Computed values

initially bare Al(111), then modified (added H: 7.3 per nm²), recoil ejection of AlH from the surface, kick along the outward normal to the group AlH as a whole, which has 2 Al-Al and 3 Al-H bonds to the surface and whose Al lies 1.58 Å below the highest atom, 0.83 nm² cell at 0 K, one trajectory after a recoil of 3.967 eV by r2SCAN molecular dynamics (remark: the fragment may still share charge with the slab where its flight was stopped) -> angle of its flight from the normal (as the AlH4 comes clear) 1 degrees, kinetic energy of its lateral motion (as the AlH4 comes clear) 0.00 eV, kinetic energy of its rotation and vibration (as the AlH4 comes clear) 0.17 eV, kinetic energy of the slab (as the AlH4 comes clear) 0.10 eV, largest displacement in the slab (as the AlH4 comes clear) 0.22 Å